Calculated properties

ZrTiCo<sub>2</sub>Sb<sub>2</sub> (P-4m2) | GW (G0W0 from PBE) | theoretical E<sub>g</sub> (direct) 1.627 eV
half-Heusler MgAuSn, at a pressure of 6 GPa | DFT-r2SCAN | density of states within about 0.2 eV of the Fermi energy 0.315 states/eV per atom | avg. Fermi velocity v<sub>F</sub> 10.83 10⁵ m/s
Ga2MnSi (Fm-3m) | DFT-PBE (remark: not the ground state) | formation energy from the elements 0.36 eV per atom
antiperovskite Mn3ZnC (Pm-3m), spins alternating (111) planes | PW91 | total magnetic moment per atom 0.00 μB per atom [lab value: Mn3ZnC (cubic perovskite, Pm-3m): saturation moment per atom = 0.942 μB (ferromagnetic cubic phase, extrapolated from 231 K)]